Calculated properties

HSE06 gives Na2Hg2CaBi2 (R-3m) (-1% biaxial strain in the (0001) plane) an atomic volume of 29.9 Å³ per atom.
r²SCAN+D3(BJ) predicts that Ca3La3As2PS3 (Cm) (remark: doubtful) has an electron effective mass of 0.35 m_0.
r²SCAN-L gives AgTaO3 (C2/m) a calculated smallest valence-to-conduction band gap at the same k-point of 2.226 eV.
GGA-PBEsol gives CoPtPd6Si8 (Pm) an E_f of -0.64 eV/atom.
r²SCAN gives Sn2Pb9Si5 (R3m) (remark: doubtful) an electronic density of states near the Fermi level (within about 0.4 eV) of 0.452 states/eV per atom.
PBEsol+D3 predicts that ErSeBr (Pmmn) (remark: not the ground state) has a net magnetic moment μ of 1.00 Bohr magnetons per atom.
evGW0@r²SCAN gives MgZnSSe (Pm) a calculated electronic band gap of 3.79 eV.
BEEF-vdW gives Y3Ga7 (Cmmm) an electronic density of states near the Fermi level (within about 0.2 eV) of 0.448 states/eV per atom.
HSEsol gives Co2Cu3 (R-3m) a net magnetic moment μ of 0.83 Bohr magnetons per atom.
r²SCAN+rVV10 predicts that IrRu6 (R-3m) has an electronic density of states near the Fermi level (within about 0.2 eV) of 0.978 states/eV per atom.
r²SCAN predicts that TiNi2Pt (P4/mmm) (-1.5% biaxial strain in the (001) plane) has a cell length a of 3.655 Å, a unit cell dimension c of 3.749 Å, a volumetric mass density of 11.95 g/cm³, a mean NN distance of 2.584 Å, a shortest Ti–X distance (X in the first shell) of 2.584 Å and a maximum first-shell Ti–neighbour separation r_max of 2.618 Å.
LAK gives In3GaP2Sb2 (Pm) a calculated electronic band gap of 0.00 eV.
BEEF-vdW predicts that Ca6Zn2N (Fm-3m) has an atomic volume of 28.3 Å³ per atom.
DD-PBE0 predicts that NaAgC2 (P42/mmc) has a calculated electronic band gap of 3.21 eV.
SCAN+rVV10 predicts that La2MnPt3As4 (P-4m2) (spins ferromagnetic) has an atomic volume of 19.2 Å³ per atom.
GGA-PBEsol predicts that RbKMnF6 (F-43m) (spins tetrahedral) has a maximum local spin moment of 2.699 μ_B and an E − E(FM start) of -0.861 meV per Mn atom.